DFT results

[r2SCAN] orthorhombic Sr3CrN4 (#61): energy above hull (E_hull) = 0.0 meV/atom, cohesive energy per atom = 4.59 eV/atom, density ρ = 4.51 g/cm³
[r2SCAN] monoclinic PdTi2S4 (#12): elastic stiffness constant C44 = 39.3 GPa, elastic stiffness constant C55 = 38.1 GPa, elastic stiffness constant C66 = 34.2 GPa, elastic stiffness constant C15 = 0.5 GPa, elastic stiffness constant C25 = -3.6 GPa, elastic stiffness constant C35 = -20.4 GPa
[r2SCAN] tetragonal Ca2Ir3CuSn4 (#115), 119Sn Mössbauer effect: average Mössbauer isomer shift (IS) referenced to CaSnO3 or SnO2 = 1.59 mm/s
[r2SCAN] Pd6PtZn (P4/mmm): bulk resistivity times mean free path along the axis where the product is largest = 8.16 ×10⁻¹⁶ Ω m², transport spin polarisation = 7 %
[r2SCAN] orthorhombic Zn4As2Se (#63): conduction-band effective mass = 0.18 m0
[r2SCAN] Sc8MgC4 (C2/m): average Bader charge of Sc = 1.41 e, average Bader charge of Mg = -1.49 e, average Bader charge of C = -2.45 e
[HSE06] RbSr2Cr2F11 (I4/mmm): theoretical E_g = 5.96 eV
[HSE06] C12H10Br3N2Sb (P-1): theoretical direct gap E_g^dir = 2.55 eV, theoretical band-gap energy (incl. SOC) = 2.43 eV, theoretical spin-orbit-corrected direct band-gap energy = 2.52 eV
[r2SCAN] monoclinic SrCuInP2 (#12): m_e* (11° from [100]) = 0.26 m0, electron effective mass along the b axis = 0.47 m0, electron m* at 11° relative to the a–b plane normal = 0.69 m0
[r²SCAN+U+rVV10] triclinic Tl2MnI5 (#1): magnetic moment = 0.56 μB/atom
[r²SCAN+rVV10] cubic Fr2LiBiI6 (#225): average Bader volume of Fr = 47.0 Å3, average Bader volume of Li = 4.2 Å3, average Bader volume of Bi = 23.5 Å3, average Bader volume of I = 51.5 Å3
[r2SCAN] Sc4Pd2Zn5 (P2/m): color coordinate L* = 79, a* coordinate in CIELAB color space = 5, b* = 9, colour coordinate C* (CIELAB) = 10
[r²SCAN+rVV10] triclinic BaAg2ThBr8 (#2): theoretical direct gap E_g^dir = 3.10 eV, theoretical band-gap energy (incl. SOC) = 2.99 eV
[r²SCAN+rVV10] orthorhombic K2LiBaBr5 (#36): number of 3p electrons per potassium atom in filled states = 6.0, VBM-referenced center of mass of the occupied K 3p partial DOS = -12.01 eV, number of 5p electrons per barium atom in filled states = 6.0, VBM-referenced center of mass of the occupied Ba 5p partial DOS = -11.30 eV, number of 4p electrons per bromine atom in filled states = 5.8, VBM-referenced center of mass of the occupied Br 4p partial DOS = -1.16 eV
[r2SCAN] rhombohedral Ti3Ta3Sn2 (#155): Ti–Ta nearest-neighbor distance = 2.63 Å, Ti–Sn nearest-neighbor distance = 2.91 Å
[r2SCAN] orthorhombic Hf2Zn3Al (#69): wavelength of the dip in R(λ) = 400 nm, reflectivity at the dip = 42 %